Computed values

formula  space group  theory  result
Mo2Cr3C2  C2/m  r2SCAN  imaginary part of the interband dielectric function at 3 eV 24; imaginary part of the interband dielectric function at 5 eV 13
Sc2Pt2In3Ge  Cm  r2SCAN  imaginary part of the interband dielectric function at 0.5 eV 31; imaginary part of the interband dielectric function at 0.75 eV 24; imaginary part of the interband dielectric function at 1 eV 28; imaginary part of the interband dielectric function at 1.25 eV 31; imaginary part of the interband dielectric function at 1.5 eV 28; imaginary part of the interband dielectric function at 2 eV 22
Sr3LaFe4O12  Im-3m  r2SCAN+U  imaginary part of the interband dielectric function at 0.5 eV 4.2; imaginary part of the interband dielectric function at 0.75 eV 4.5; imaginary part of the interband dielectric function at 1 eV 6.2; imaginary part of the interband dielectric function at 1.25 eV 4.6; imaginary part of the interband dielectric function at 1.5 eV 1.7; imaginary part of the interband dielectric function at 2 eV 2.4
La4RuIr  C2/c  r2SCAN  imaginary part of the interband dielectric function at 0.5 eV 55; imaginary part of the interband dielectric function at 0.75 eV 45; imaginary part of the interband dielectric function at 1 eV 30; imaginary part of the interband dielectric function at 1.25 eV 26; imaginary part of the interband dielectric function at 1.5 eV 22; imaginary part of the interband dielectric function at 2 eV 15
Ba2MgPtAu  P4/nmm  r2SCAN  imaginary part of the interband dielectric function at 0.5 eV 32; imaginary part of the interband dielectric function at 0.75 eV 24; imaginary part of the interband dielectric function at 1 eV 13; imaginary part of the interband dielectric function at 1.25 eV 16; imaginary part of the interband dielectric function at 1.5 eV 18; imaginary part of the interband dielectric function at 2 eV 9.2
Ca2Ni3RhSi4  P-4m2  r2SCAN  imaginary part of the interband dielectric function at 0.5 eV 63; imaginary part of the interband dielectric function at 0.75 eV 56; imaginary part of the interband dielectric function at 1 eV 47; imaginary part of the interband dielectric function at 1.25 eV 28; imaginary part of the interband dielectric function at 1.5 eV 19; imaginary part of the interband dielectric function at 2 eV 15
La3Rh4Si2  C2/m  r2SCAN  imaginary part of the interband dielectric function at 0.5 eV 45; imaginary part of the interband dielectric function at 0.75 eV 35; imaginary part of the interband dielectric function at 1 eV 28; imaginary part of the interband dielectric function at 1.25 eV 26; imaginary part of the interband dielectric function at 1.5 eV 29; imaginary part of the interband dielectric function at 2 eV 21
Hf4AsTe5  C2/m  r2SCAN+rVV10  imaginary part of the interband dielectric function at 3 eV 7.1; imaginary part of the interband dielectric function at 5 eV 10
CeAsSe  Pnma  r2SCAN  imaginary part of the interband dielectric function at 3 eV 12; imaginary part of the interband dielectric function at 5 eV 9.4
RhPt2  Immm  r2SCAN  imaginary part of the interband dielectric function at 3 eV 14; imaginary part of the interband dielectric function at 5 eV 4.5
YGaGe  P3m1  r2SCAN  imaginary part of the interband dielectric function at 0.5 eV 67; imaginary part of the interband dielectric function at 0.75 eV 49; imaginary part of the interband dielectric function at 1 eV 35; imaginary part of the interband dielectric function at 1.25 eV 27; imaginary part of the interband dielectric function at 1.5 eV 23; imaginary part of the interband dielectric function at 2 eV 18
NiBi3Te  P21/m  r2SCAN+rVV10  imaginary part of the interband dielectric function at 3 eV 20; imaginary part of the interband dielectric function at 5 eV 6.9
Y6Ni2Zn  Immm  r2SCAN  imaginary part of the interband dielectric function at 0.5 eV 57; imaginary part of the interband dielectric function at 0.75 eV 49; imaginary part of the interband dielectric function at 1 eV 38; imaginary part of the interband dielectric function at 1.25 eV 29; imaginary part of the interband dielectric function at 1.5 eV 26; imaginary part of the interband dielectric function at 2 eV 17
Mo5B2As  I4/mcm  r2SCAN  imaginary part of the interband dielectric function at 3 eV 13; imaginary part of the interband dielectric function at 5 eV 14
MnFeZnGa  I-4m2  r2SCAN  imaginary part of the interband dielectric function at 3 eV 11; imaginary part of the interband dielectric function at 5 eV 9.8
Ti5Ta2Co2Zn  P4/mbm  r2SCAN  imaginary part of the interband dielectric function at 0.5 eV 77; imaginary part of the interband dielectric function at 0.75 eV 45; imaginary part of the interband dielectric function at 1 eV 37; imaginary part of the interband dielectric function at 1.25 eV 30; imaginary part of the interband dielectric function at 1.5 eV 30; imaginary part of the interband dielectric function at 2 eV 25
Ca2Ag3Ge2  C2/m  r2SCAN  imaginary part of the interband dielectric function at 0.5 eV 42; imaginary part of the interband dielectric function at 0.75 eV 34; imaginary part of the interband dielectric function at 1 eV 35; imaginary part of the interband dielectric function at 1.25 eV 24; imaginary part of the interband dielectric function at 1.5 eV 23; imaginary part of the interband dielectric function at 2 eV 16
RbAu2Pb2  C2/m  r2SCAN  imaginary part of the interband dielectric function at 0.5 eV 24; imaginary part of the interband dielectric function at 0.75 eV 25; imaginary part of the interband dielectric function at 1 eV 20; imaginary part of the interband dielectric function at 1.25 eV 14; imaginary part of the interband dielectric function at 1.5 eV 13; imaginary part of the interband dielectric function at 2 eV 16
Cu2PSe3  Imm2  r2SCAN  imaginary part of the interband dielectric function at 3 eV 9.0; imaginary part of the interband dielectric function at 5 eV 5.3
La2AgZn4Ga3  P-4m2  r2SCAN  imaginary part of the interband dielectric function at 3 eV 12; imaginary part of the interband dielectric function at 5 eV 8.1
ErCd  Pm-3m  r2SCAN  imaginary part of the interband dielectric function at 3 eV 11; imaginary part of the interband dielectric function at 5 eV 3.9
SrPd2SiP  I4mm  r2SCAN  imaginary part of the interband dielectric function at 3 eV 9.5; imaginary part of the interband dielectric function at 5 eV 5.6
Y6SnSb5  C2/m  r2SCAN+rVV10  imaginary part of the interband dielectric function at 0.5 eV 30; imaginary part of the interband dielectric function at 0.75 eV 20; imaginary part of the interband dielectric function at 1 eV 14; imaginary part of the interband dielectric function at 1.25 eV 12; imaginary part of the interband dielectric function at 1.5 eV 11; imaginary part of the interband dielectric function at 2 eV 8.6
La2Ni2ZnGa3  Cmmm  r2SCAN  imaginary part of the interband dielectric function at 0.5 eV 46; imaginary part of the interband dielectric function at 0.75 eV 44; imaginary part of the interband dielectric function at 1 eV 28; imaginary part of the interband dielectric function at 1.25 eV 21; imaginary part of the interband dielectric function at 1.5 eV 21; imaginary part of the interband dielectric function at 2 eV 15